Compound	Space group	Functional	Formation energy from the elements [eV atom⁻¹]
Ti4Co3Cu	Pmmm	DFT-PBEsol	-0.32
InHf4N4	I4/m	PET-OMat-S (machine-learned potential)	-1.29
Mg3ZnSe4	R-3m	DFT-PBEsol	-1.04
TaIrGe	F-43m	rev-vdW-DF2	-0.54
FrYTe2	P63/mmc	DFT-PBEsol	-1.36
Sr2SiF8	C2/m	SevenNet-l3i5 (machine-learned potential)	-3.63
MgTiTeO6	P312	DFT-r2SCAN	-2.26
AgAlTeSe	Pm	DFT-r2SCAN	-0.48